Relaxed structures from a DFT study of interstitial Zn at the Ga core of the Frank partial of vacancy type in GaAs (F-43m)

They can include metastable forms and reference structures, such as a clean host or a free molecule. Learned potentials proposed many of the starting structures, and made any amorphous part.

The defect in the dipole's cell (As308Ga308Zn, charge +1, net moment 1 μB), relaxed in r2SCAN:
617
Lattice="21.3215 -21.2769 -1.8854 20.0624 21.2769 1.9412 0 0 16.0337" pbc="T T T"
As 23.968 -11.877 0.05
Ga 26.287 -11.046 0.028
As 26.291 -8.587 0.033
Ga 28.538 -7.624 0.008
As 33.072 -7.462 0.034
Ga 7.865 -6.64 0.044
As 28.512 -5.213 0.023
Ga 24.007 -4.55 0.042
As 7.915 -4.172 0.032
Ga 30.558 -3.896 0.033
Ga 10.278 -3.619 -0.031
Ga 3.354 -2.957 0.031
As 24.101 -2.114 0.04
Ga 26.361 -1.23 0.035
As 3.497 -0.473 0.043
As 37.714 -0.356 0.049
As 19.107 -18.343 0.091
Ga 21.495 -17.58 0.094
As 21.583 -15.118 0.073
Ga 23.94 -14.341 0.06
Ga 16.949 -14.1 0.077
As 17.002 -11.636 0.07
Ga 19.348 -10.95 0.065
Ga 12.431 -10.402 0.078
As 19.379 -8.5 0.062
As 12.446 -7.948 0.09
Ga 21.7 -7.758 0.053
Ga 14.814 -7.39 0.059
Ga 35.276 -6.266 0.052
As 21.707 -5.311 0.053
As 14.847 -4.96 0.061
Ga 17.192 -4.329 0.067
As 35.284 -3.737 0.051
Ga 37.643 -2.852 0.056
As 17.245 -1.911 0.09
Ga 29.548 -1.709 0.057
Ga 19.556 -1.174 0.07
Ga 12.702 -0.596 0.095
Ga 14.953 2.116 0.218
As 12.599 1.735 0.872
Ga 9.47 7.565 1.784
As 7.358 6.181 1.938
As 14.091 7.652 1.924
As 9.531 10.025 1.874
As 16.306 11.024 1.95
Ga 11.685 11.325 1.913
Ga 27.459 -14.294 2.035
As 27.473 -11.791 2.04
Ga 29.686 -10.63 2.015
As 29.761 -8.165 2.031
Ga 25.15 -7.773 2.04
Ga 31.893 -6.794 2.04
As 25.15 -5.32 2.042
Ga 27.408 -4.397 2.026
As 31.892 -4.278 2.04
As 4.505 -3.836 2.033
Ga 6.895 -3.168 2.034
Ga 34.058 -2.938 2.047
As 27.73 -1.962 2.031
Ga 22.991 -1.251 2.048
As 7.173 -0.654 2.023
As 34.071 -0.305 2.041
Ga 4.814 0.316 2.021
Ga 31.891 1.001 2.03
As 22.982 1.177 2.045
Ga 25.281 1.961 2.033
As 4.969 2.817 2.01
As 32.161 3.481 2.022
Ga 7.375 3.604 2.018
Ga 34.548 4.036 2.024
As 25.298 4.365 2.023
As 18.534 4.523 2.043
Ga 27.64 4.937 2.019
Ga 20.82 5.305 2.026
As 34.653 6.52 2.013
As 27.725 7.366 2.005
As 20.843 7.743 1.993
Ga 30.103 7.87 2.008
Ga 23.155 8.483 1.997
Ga 16.335 8.582 1.963
As 30.124 10.324 1.999
As 23.186 10.925 1.982
Ga 25.525 11.606 1.989
Ga 18.611 11.865 1.964
As 25.562 14.052 1.978
As 18.637 14.321 1.955
Ga 20.977 15.103 1.966
As 21.045 17.563 1.959
As 22.681 -18.408 2.103
Ga 17.942 -17.489 2.094
As 25.118 -15.15 2.067
As 18.064 -15.011 2.081
Ga 20.425 -14.278 2.078
As 20.479 -11.815 2.068
As 13.548 -11.335 2.071
Ga 22.815 -11.048 2.056
Ga 15.9 -10.716 2.074
As 22.84 -8.59 2.054
As 15.923 -8.266 2.075
As 8.959 -7.567 2.055
Ga 18.269 -7.624 2.068
Ga 11.308 -6.963 2.064
As 18.294 -5.187 2.071
As 11.324 -4.481 2.07
Ga 20.607 -4.457 2.06
Ga 13.733 -4.116 2.067
As 20.687 -2.02 2.062
As 13.706 -1.721 2.076
Ga 16.082 -1.077 2.081
Ga 38.955 0.455 2.052
As 16.255 1.314 2.092
Ga 18.52 2.094 2.062
Ga 13.991 5.259 2.127
As 11.568 4.743 2.538
As 12.743 1.496 3.387
As 10.847 6.882 3.662
Ga 12.896 8.274 3.906
As 12.891 10.707 3.923
As 15.149 14.247 3.943
As 17.505 17.597 3.949
As 19.971 20.875 3.949
Ga 26.275 -11.046 4.045
As 26.282 -8.584 4.046
As 12.448 -7.937 4.045
Ga 28.513 -7.591 4.027
As 33.078 -7.474 4.04
As 28.499 -5.19 4.037
Ga 24.01 -4.552 4.048
Ga 30.557 -3.893 4.043
As 35.284 -3.738 4.048
Ga 3.355 -2.961 4.029
Ga 29.546 -1.708 4.001
Ga 26.364 -1.237 4.035
As 3.503 -0.477 4.001
Ga 1.165 0.396 3.996
As 30.537 0.493 4.036
Ga 35.366 0.519 4.036
As 26.394 1.145 4.041
Ga 15.039 2.11 4.027
As 8.554 2.611 4.046
As 35.62 3.049 4.032
Ga 3.75 3.649 3.996
As 28.739 4.129 4.043
As 21.911 4.453 4.037
Ga 31.129 4.488 4.035
Ga 24.213 5.199 4.041
Ga 17.428 5.346 4.045
As 31.212 6.942 4.017
Ga 33.578 7.484 4.02
As 24.27 7.626 4.001
As 17.436 7.779 3.987
Ga 26.608 8.28 3.988
Ga 19.731 8.587 3.998
As 26.641 10.712 3.987
As 19.747 11.034 3.975
Ga 29.016 11.252 4.001
Ga 15.13 11.768 3.952
Ga 22.073 11.797 3.983
As 22.12 14.253 3.973
Ga 24.473 14.968 3.984
Ga 17.468 15.127 3.957
Ga 19.874 18.398 3.958
As 19.109 -18.344 4.102
Ga 21.497 -17.584 4.107
As 21.581 -15.121 4.085
Ga 23.937 -14.345 4.075
Ga 16.947 -14.106 4.083
As 23.961 -11.88 4.063
As 17.001 -11.642 4.075
Ga 19.348 -10.952 4.073
Ga 12.437 -10.391 4.06
As 19.38 -8.502 4.07
Ga 21.702 -7.76 4.06
Ga 14.813 -7.371 4.085
Ga 7.858 -6.637 4.059
Ga 35.277 -6.268 4.057
As 21.71 -5.314 4.061
As 14.838 -4.935 4.094
Ga 17.188 -4.327 4.077
As 7.9 -4.165 4.064
Ga 37.642 -2.851 4.062
As 24.103 -2.116 4.052
As 17.245 -1.908 4.066
Ga 19.555 -1.168 4.055
Ga 12.707 -0.789 4.136
As 37.712 -0.355 4.054
Ga 8.247 0.109 4.148
As 19.559 1.263 4.093
Ga 21.855 2.021 4.05
As 15.168 4.502 4.088
Ga 10.268 -3.644 4.177
Ga 11.027 3.089 4.253
Ga 28.613 1.828 4.74
As 10.352 -1.225 4.816
Ga 9.557 7.323 5.787
As 9.597 9.874 5.833
As 7.347 6.144 5.901
As 13.992 7.522 5.939
Ga 11.685 11.303 5.924
Ga 27.493 -14.315 6.048
As 27.488 -11.807 6.037
Ga 29.714 -10.671 5.958
As 29.772 -8.19 6.006
Ga 31.894 -6.797 6.036
Ga 27.405 -4.387 6.042
As 31.901 -4.28 6.04
As 4.469 -3.851 6.042
As 27.737 -1.955 6.04
Ga 4.666 0.337 6.031
Ga 31.951 0.891 6.022
Ga 25.214 1.929 6.02
As 4.952 2.819 6
As 32.157 3.421 6.028
Ga 7.376 3.597 6.019
Ga 34.535 4.026 6.035
As 25.341 4.351 6.029
Ga 27.669 5.071 6.025
Ga 20.802 5.295 6.041
As 34.65 6.512 6.026
As 27.711 7.464 6.012
As 20.854 7.736 5.998
Ga 30.107 7.887 6.015
Ga 16.247 8.514 5.98
Ga 23.164 8.484 6.003
As 30.133 10.338 6.008
As 23.187 10.924 5.99
As 16.282 10.977 5.962
Ga 25.531 11.586 5.997
Ga 18.59 11.842 5.975
As 25.561 14.038 5.991
As 18.627 14.305 5.964
Ga 20.97 15.095 5.972
As 21.044 17.557 5.963
As 22.692 -18.407 6.115
Ga 17.94 -17.488 6.103
As 25.136 -15.15 6.076
As 18.06 -15.01 6.09
Ga 20.421 -14.278 6.086
As 20.477 -11.815 6.078
As 13.536 -11.317 6.078
Ga 22.811 -11.046 6.067
Ga 15.898 -10.731 6.079
As 22.839 -8.587 6.064
As 15.923 -8.287 6.077
Ga 25.147 -7.769 6.051
As 8.972 -7.574 6.061
Ga 18.267 -7.63 6.075
Ga 11.357 -7.093 6.077
As 25.149 -5.316 6.054
As 18.29 -5.195 6.077
As 11.41 -4.666 6.084
Ga 20.602 -4.463 6.065
Ga 13.745 -4.013 6.101
Ga 6.836 -3.169 6.064
Ga 34.078 -2.955 6.053
As 20.657 -2.028 6.066
As 13.855 -1.57 6.143
Ga 22.965 -1.262 6.05
Ga 16.203 -1.035 6.087
As 6.924 -0.639 6.084
As 34.13 -0.337 6.05
Ga 38.965 0.452 6.058
As 22.942 1.166 6.054
As 16.053 1.367 6.133
Ga 18.382 2.11 6.079
As 18.504 4.535 6.07
Ga 13.896 5.073 6.074
As 12.107 3.431 6.386
Ga 28.61 1.85 7.224
As 10.382 -1.189 7.343
As 10.704 6.86 7.843
Ga 12.828 8.198 7.936
As 12.874 10.66 7.935
Ga 26.288 -11.045 8.045
As 26.291 -8.584 8.05
Ga 28.537 -7.619 8.028
As 33.073 -7.46 8.048
As 28.516 -5.202 8.036
As 7.915 -4.172 8.049
Ga 30.576 -3.909 8.049
Ga 10.278 -3.619 7.986
Ga 3.354 -2.957 8.047
Ga 29.559 -1.732 7.969
Ga 26.347 -1.251 8.021
Ga 8.333 0.205 7.964
Ga 1.162 0.397 8.035
As 30.526 0.491 8.048
As 26.388 1.143 8.043
As 8.585 2.819 8.046
As 35.619 3.046 8.04
Ga 3.77 3.65 8.005
As 28.733 4.128 8.014
As 21.916 4.452 8.04
Ga 31.126 4.483 8.018
Ga 24.215 5.197 8.014
As 31.21 6.939 8.018
Ga 33.572 7.496 8.024
As 24.267 7.624 8.013
As 17.445 7.779 7.982
Ga 26.606 8.276 8.033
Ga 19.737 8.584 7.992
As 26.638 10.707 8.013
As 19.747 11.031 7.981
Ga 29.01 11.248 8.01
Ga 15.11 11.753 7.957
Ga 22.071 11.793 7.99
As 15.143 14.24 7.95
As 22.11 14.246 7.981
Ga 24.46 14.957 7.988
Ga 17.464 15.125 7.963
As 17.506 17.597 7.955
Ga 19.881 18.401 7.965
As 19.996 20.878 7.956
As 19.108 -18.343 8.108
Ga 21.496 -17.58 8.111
As 21.583 -15.118 8.089
Ga 23.941 -14.34 8.077
Ga 16.947 -14.102 8.094
As 23.969 -11.876 8.067
As 17 -11.638 8.087
Ga 19.346 -10.952 8.082
Ga 12.429 -10.404 8.095
As 19.377 -8.502 8.079
As 12.445 -7.95 8.106
Ga 21.699 -7.759 8.069
Ga 14.813 -7.392 8.076
Ga 7.865 -6.641 8.06
Ga 35.277 -6.268 8.067
As 21.705 -5.313 8.07
As 14.846 -4.961 8.078
Ga 24.004 -4.552 8.056
Ga 17.191 -4.331 8.083
As 35.286 -3.74 8.064
Ga 37.645 -2.853 8.071
As 24.086 -2.116 8.054
As 17.244 -1.912 8.105
Ga 19.556 -1.175 8.084
Ga 12.702 -0.597 8.112
As 3.497 -0.473 8.059
As 37.716 -0.357 8.065
Ga 35.373 0.517 8.057
As 19.56 1.256 8.052
Ga 21.85 2.021 8.051
As 15.11 4.519 8.118
Ga 17.383 5.349 8.079
Ga 14.954 2.115 8.233
Ga 10.729 4.353 8.162
As 12.6 1.734 8.887
Ga 9.471 7.566 9.802
As 14.091 7.653 9.94
As 9.532 10.025 9.892
Ga 11.685 11.326 9.929
Ga 29.685 -10.63 10.031
As 29.762 -8.163 10.048
Ga 27.418 -4.392 10.043
As 4.505 -3.836 10.05
As 27.749 -1.905 10.047
As 7.172 -0.654 10.04
Ga 4.813 0.316 10.038
Zn 28.478 0.793 10.041
Ga 31.926 0.984 10.048
Ga 25.245 1.965 10.05
As 4.969 2.817 10.027
As 32.155 3.471 10.039
Ga 7.376 3.604 10.035
Ga 34.544 4.032 10.041
As 25.293 4.366 10.04
Ga 27.636 4.932 10.037
Ga 20.818 5.306 10.043
As 7.359 6.181 9.955
As 34.651 6.517 10.03
As 27.723 7.361 10.022
As 20.842 7.744 10.01
Ga 30.102 7.865 10.025
Ga 23.155 8.483 10.014
Ga 16.335 8.582 9.979
As 30.123 10.32 10.016
As 23.186 10.924 9.999
As 16.306 11.024 9.966
Ga 25.525 11.606 10.006
Ga 18.611 11.865 9.981
As 25.562 14.052 9.995
As 18.637 14.321 9.972
Ga 20.977 15.103 9.983
As 21.045 17.563 9.976
As 22.681 -18.408 10.119
Ga 17.943 -17.489 10.111
As 25.118 -15.15 10.084
As 18.064 -15.011 10.098
Ga 20.426 -14.278 10.095
Ga 27.459 -14.294 10.051
As 20.48 -11.815 10.085
As 27.473 -11.791 10.057
As 13.546 -11.337 10.088
Ga 22.816 -11.047 10.073
Ga 15.899 -10.718 10.091
As 22.841 -8.587 10.07
As 15.921 -8.268 10.091
Ga 25.151 -7.769 10.056
As 8.959 -7.567 10.072
Ga 18.268 -7.626 10.084
Ga 11.308 -6.964 10.081
Ga 31.896 -6.797 10.057
As 25.153 -5.31 10.058
As 18.292 -5.189 10.088
As 11.324 -4.481 10.087
Ga 20.604 -4.459 10.077
As 31.902 -4.28 10.056
Ga 13.732 -4.116 10.083
Ga 6.894 -3.168 10.051
Ga 34.07 -2.946 10.064
As 20.681 -2.022 10.079
As 13.707 -1.721 10.092
Ga 22.983 -1.256 10.065
Ga 16.083 -1.078 10.098
As 34.093 -0.317 10.058
Ga 38.955 0.455 10.068
As 22.959 1.171 10.062
As 16.254 1.313 10.109
Ga 18.518 2.094 10.079
As 18.534 4.523 10.06
Ga 13.992 5.259 10.144
As 11.569 4.743 10.554
As 12.743 1.496 11.403
As 10.848 6.881 11.679
Ga 12.896 8.275 11.922
As 12.891 10.708 11.94
Ga 28.513 -7.586 12.04
Ga 3.355 -2.961 12.046
As 3.502 -0.477 12.018
Ga 1.164 0.396 12.013
As 30.529 0.49 12.049
Ga 15.039 2.11 12.044
As 35.62 3.049 12.049
Ga 3.75 3.65 12.013
As 31.211 6.937 12.034
Ga 33.576 7.481 12.037
As 24.269 7.625 12.018
As 17.436 7.779 12.004
Ga 26.608 8.279 12.005
Ga 19.731 8.587 12.015
As 26.641 10.71 12.003
As 19.747 11.034 11.992
Ga 29.015 11.251 12.017
Ga 15.13 11.768 11.969
Ga 22.073 11.797 12
As 15.15 14.247 11.96
As 22.119 14.253 11.99
Ga 24.473 14.968 12
Ga 17.468 15.127 11.973
As 17.505 17.597 11.965
Ga 19.874 18.398 11.975
As 19.971 20.875 11.966
As 19.109 -18.344 12.119
Ga 21.497 -17.584 12.124
As 21.581 -15.12 12.102
Ga 23.938 -14.344 12.091
Ga 16.947 -14.106 12.1
As 23.961 -11.878 12.08
As 17.001 -11.642 12.092
Ga 19.348 -10.952 12.089
Ga 26.275 -11.044 12.061
Ga 12.437 -10.391 12.077
As 26.282 -8.581 12.063
As 19.379 -8.502 12.087
As 12.448 -7.938 12.062
Ga 21.701 -7.76 12.077
As 33.078 -7.474 12.06
Ga 14.813 -7.371 12.101
Ga 7.858 -6.637 12.076
Ga 35.278 -6.27 12.075
As 21.709 -5.315 12.078
As 28.503 -5.18 12.057
As 14.838 -4.934 12.111
Ga 24.008 -4.554 12.067
Ga 17.187 -4.327 12.094
As 7.9 -4.165 12.08
Ga 30.574 -3.907 12.059
As 35.286 -3.741 12.069
Ga 37.644 -2.852 12.081
As 24.09 -2.118 12.072
As 17.244 -1.908 12.084
Ga 29.557 -1.73 12.127
Ga 26.352 -1.255 12.081
Ga 19.555 -1.168 12.075
As 37.715 -0.355 12.072
Ga 35.372 0.52 12.059
As 26.386 1.139 12.055
As 19.553 1.262 12.11
Ga 21.846 2.023 12.072
As 8.554 2.611 12.063
As 28.734 4.122 12.058
As 15.168 4.503 12.104
As 21.908 4.455 12.055
Ga 31.125 4.481 12.056
Ga 24.21 5.198 12.062
Ga 17.428 5.347 12.063
Ga 10.268 -3.643 12.193
Ga 12.707 -0.789 12.152
Ga 8.246 0.109 12.165
Ga 11.026 3.089 12.268
As 10.352 -1.225 12.833
Ga 28.61 1.848 12.862
Ga 9.557 7.321 13.803
As 9.598 9.873 13.849
As 7.347 6.144 13.918
Ga 11.685 11.303 13.942
Ga 29.714 -10.672 13.972
As 29.772 -8.19 14.019
Ga 4.666 0.336 14.048
As 4.952 2.819 14.017
As 32.157 3.421 14.05
Ga 7.375 3.596 14.035
As 25.341 4.35 14.046
Ga 27.668 5.07 14.042
As 34.65 6.512 14.044
As 13.992 7.522 13.956
As 27.711 7.464 14.029
As 20.854 7.736 14.016
Ga 30.107 7.887 14.032
Ga 16.247 8.514 13.998
Ga 23.164 8.484 14.021
As 30.133 10.338 14.024
As 23.187 10.923 14.007
As 16.282 10.977 13.979
Ga 25.531 11.586 14.013
Ga 18.59 11.842 13.992
As 25.561 14.038 14.007
As 18.627 14.305 13.981
Ga 20.969 15.095 13.989
As 21.043 17.557 13.98
As 22.692 -18.407 14.132
Ga 17.94 -17.488 14.119
As 25.136 -15.15 14.092
As 18.061 -15.01 14.107
Ga 20.421 -14.277 14.103
Ga 27.493 -14.315 14.064
As 20.477 -11.814 14.094
As 27.487 -11.807 14.053
As 13.537 -11.314 14.095
Ga 22.811 -11.046 14.084
Ga 15.899 -10.729 14.096
As 22.839 -8.587 14.081
As 15.924 -8.285 14.093
Ga 25.147 -7.768 14.069
As 8.973 -7.574 14.078
Ga 18.268 -7.629 14.092
Ga 11.358 -7.092 14.094
Ga 31.894 -6.797 14.058
As 25.149 -5.316 14.071
As 18.29 -5.194 14.094
As 11.41 -4.665 14.101
Ga 20.602 -4.463 14.083
Ga 27.405 -4.387 14.068
As 31.9 -4.28 14.068
Ga 13.745 -4.012 14.118
As 4.469 -3.851 14.059
Ga 6.836 -3.169 14.081
Ga 34.078 -2.955 14.073
As 20.658 -2.028 14.086
As 27.738 -1.955 14.069
Ga 22.966 -1.261 14.077
Ga 16.203 -1.034 14.105
As 6.924 -0.639 14.101
As 34.131 -0.337 14.066
Ga 38.965 0.453 14.078
Ga 31.952 0.891 14.076
As 22.941 1.166 14.066
Ga 25.213 1.929 14.077
Ga 18.381 2.11 14.099
Ga 34.535 4.026 14.052
As 18.504 4.535 14.088
Ga 13.896 5.074 14.09
Ga 20.801 5.295 14.061
As 13.855 -1.569 14.16
As 16.052 1.367 14.152
As 12.107 3.431 14.401
Ga 28.613 1.83 15.347
As 10.382 -1.189 15.359
As 10.704 6.858 15.86
Ga 8.333 0.205 15.981
Ga 3.77 3.65 16.022
As 28.738 4.134 16.029
Ga 31.129 4.489 16.039
Ga 24.218 5.197 16.034
As 31.212 6.944 16.036
Ga 33.574 7.499 16.041
As 24.267 7.624 16.03
As 17.445 7.779 15.999
Ga 12.829 8.197 15.953
Ga 19.737 8.584 16.009
As 12.874 10.659 15.952
As 26.638 10.708 16.029
As 19.747 11.031 15.998
Ga 29.01 11.249 16.027
Ga 15.11 11.753 15.974
Ga 22.071 11.793 16.007
As 15.143 14.24 15.97
As 22.11 14.246 15.997
Ga 24.46 14.957 16.004
Ga 17.464 15.125 15.981
As 17.506 17.597 15.974
Ga 19.881 18.401 15.982
As 19.996 20.878 15.974
Ga 1.163 0.397 16.053
As 30.535 0.494 16.059
Ga 35.367 0.517 16.079
As 26.395 1.15 16.057
As 19.564 1.257 16.07
Ga 21.858 2.019 16.073
As 8.585 2.819 16.063
As 35.62 3.046 16.057
As 15.108 4.519 16.134
As 21.919 4.451 16.057
Ga 17.382 5.349 16.097
Ga 26.606 8.278 16.05
Ga 10.729 4.351 16.179
